First-principles data

G0W0@ωB97X-D3(BJ)//ωB97X-D3(BJ) run on gaseous Ru(C6H6)(C4H6), name: (benzene)(butadiene)ruthenium (remark: not checked against measurements) finished: binding energy of occupied level 1, counted from the highest, with levels of like energy grouped = 6.9 eV, binding energy of occupied level 2, counted from the highest, with levels of like energy grouped = 7.3 eV, binding energy of occupied level 3, counted from the highest, with levels of like energy grouped = 7.8 eV, binding energy of occupied level 4, counted from the highest, with levels of like energy grouped = 8.1 eV, binding energy of occupied level 5, counted from the highest, with levels of like energy grouped = 8.8 eV, binding energy of occupied level 6, counted from the highest, with levels of like energy grouped = 10.6 eV
G0W0@ωB97X-D3(BJ)//ωB97X-D3(BJ) run on gaseous IrCp(CO)(PF3), name: carbonyl(cyclopentadienyl)(trifluorophosphine)iridium (remark: not checked against measurements) finished: binding energy of occupied level 1, counted from the highest, with levels of like energy grouped = 7.7 eV, binding energy of occupied level 2, counted from the highest, with levels of like energy grouped = 8.4 eV, binding energy of occupied level 3, counted from the highest, with levels of like energy grouped = 9.4 eV, binding energy of occupied level 4, counted from the highest, with levels of like energy grouped = 10.1 eV, binding energy of occupied level 5, counted from the highest, with levels of like energy grouped = 10.5 eV, binding energy of occupied level 6, counted from the highest, with levels of like energy grouped = 11.0 eV